{"compound": "lautite (CuAsS)", "space_group": "Pnma", "method": "DFT-r2SCAN", "surface energy of the most stable facet and termination [J m-2]": 0.41, "work function of the most stable termination of the lowest-energy surface [eV]": 4.90}